First-principles data

When Cu2SnTe3 (Cc) (P1 order) is calculated with PET-OMat-S (machine-learned potential), the mean atomic volume is 29.4 Å³/atom.

When ordered Sr0.5Ca0.5HfO3 (I-42m) is calculated with DFT-PBEsol, the mean atomic volume is 13.1 Å³/atom.